DFT results

Within HISS, Cd6S3Se2Te [P3m1] is found to have an electron effective mass of 0.16 mₑ.
Within r2SCAN+D4, ordered Al$_2$Se$_{0.5}$S$_{2.5}$ [No. 8] (remark: doubtful) is found to have an electron effective mass of 0.41 mₑ.